Simulation summary

compound; symmetry; case; functional; electron affinity (EA) [eV]
LaAsP(001) surface; P2₁/c, #14; 10.1 Å film; PBEsol; 3.34
β-NaFeO2-type cadmium germanium nitride(010) surface; -; 10.3 Å film; HSEsol+SOC; 4.30
Al₂CuSe₃I(010) surface; Cm, #8; 7.8 Å film; rev-vdW-DF2; 4.27
Cd₃S₂Se(101̄0) surface; P6₃mc, #186; 10.9 Å film; HLE16; 4.84